D03 Ta3W (space group Fm-3m) was studied in r2SCAN meta-GGA, where its bare Drude plasma energy equals 8.36 eV, its lowest plasmon frequency equals 23.31 eV, its plasmonic figure of merit −ε′/ε″ at 633 nm equals 0.02, its solar energy absorption of an opaque layer equals 34 %, its luminous transmittance of a 10 nm thick film equals 30 % and its average imaginary part of the interband relative permittivity (800–2500 nm) equals 8.4.
tetragonal Mg$_5$PdIn$_4$ (space group No. 123) was studied in r2SCAN meta-GGA, where its Pd-4d N(E$_F$) per eV per Pd atom equals 0.16, its In-5s N(E$_F$) per eV per In atom equals 0.12 and its In-5p N(E$_F$) per eV per In atom equals 0.45.
Within r2SCAN meta-GGA, orthorhombic TmNiGe$_3$ (space group No. 65) is found to have a n(Ge 4p) per atom summed over filled states of 2.8 and an occupied Ge 4p band center relative to the Fermi level of -3.92 eV.
Ba2TaNb4O9 (space group P4/mmm) was studied in r2SCAN meta-GGA, where its interband ε$_2$ at 3 eV equals 7.0 and its interband ε$_2$ at 5 eV equals 3.9.
Within r2SCAN meta-GGA, tetragonal Ca$_2$NiCu$_3$Sn$_4$ (space group No. 115) is found to have a volume-normalized absorption cross section of a small nanosphere in water (400–700 nm) of 22 μm²/μm³ and a volume-normalized absorption cross section of a small nanosphere in water (700–1350 nm) of 5.4 μm²/μm³.
Within r2SCAN meta-GGA, tetragonal BaLa$_2$CuO$_5$ (space group No. 140) is found to have an energy above the convex hull of 55 meV per atom, a cohesive energy E$_c$ of 5.94 eV/atom and a density of 6.74 g cm⁻³.
Within r2SCAN+rVV10, triclinic C$_{13}$H$_{11}$ClF$_3$NO$_2$ (space group No. 2) is found to have an avg. Bader vol. (C) of 9.1 Å^3, an avg. Bader vol. (H) of 6.1 Å^3, an avg. Bader vol. (O) of 16.4 Å^3, an avg. Bader vol. (N) of 11.3 Å^3, an avg. Bader vol. (Cl) of 27.6 Å^3 and an avg. Bader vol. (F) of 14.8 Å^3.
Within r2SCAN+rVV10, LiNpCl6 (space group R-3) is found to have a N$_V$ (300 K) of 7.3e+20 cm^-3, an energy separation to the next valence band of the same spin of 0.23 eV and an absolute VBM↑–VBM↓ separation of 0.86 eV.
Within r2SCAN meta-GGA, hexagonal Hf$_3$Ni$_2$Au$_3$ (space group No. 189) is found to have an enthalpy of formation of -0.58 eV/atom.
Y6Rh2AuTe3 (space group C2/m) was studied in r2SCAN+rVV10, where its interband ε$_2$ at 3 eV equals 12 and its interband ε$_2$ at 5 eV equals 11.
TlTaV2O8 (space group Pnma) was studied in r2SCAN meta-GGA, where its avg. Bader vol. (Tl) equals 30.8 Å^3, its avg. Bader vol. (Ta) equals 9.0 Å^3, its avg. Bader vol. (V) equals 7.6 Å^3 and its avg. Bader vol. (O) equals 16.5 Å^3.
The 121Sb Mössbauer spectrum of tetragonal GaAlSb$_2$ (space group No. 115) was studied in r2SCAN+rVV10, where its isomer shift at Sb nuclei (InSb standard) equals 1.11 mm/s, its Sb quadrupole coupling constant equals 2.87 mm/s, its electric field gradient V$_{zz}$ at Sb equals -6.55 ×10²¹ V/m² and its quadrupole asymmetry parameter for antimony equals 0.95.
Within r2SCAN meta-GGA, YAcO2Se (space group P4mm) is found to have a magnitude of C$_Q$(O) of 0.365 MHz, a maximum oxygen nuclear quadrupole resonance (NQR) frequency of 0.099 MHz, an electric field gradient V$_{zz}$ at Se of 2.09 ×10²¹ V/m² and a quadrupole asymmetry parameter for selenium of 0.00.
Within r2SCAN meta-GGA, Nd2Fe2Si2C (space group C2/m) is found to have a C11 of 203 GPa, a C12 of 33.7 GPa, a C13 of 29.7 GPa, a C22 of 220 GPa, a C23 of 72.2 GPa and a C33 of 162 GPa.
Cs2CoI4 (space group Pnma) was studied in HSE06 hybrid DFT, where its theoretical band gap equals 3.46 eV.
Within HSE06 hybrid DFT, C4H12CoN2O6S2 (space group P21/c) is found to have a theoretical direct band gap of 4.93 eV.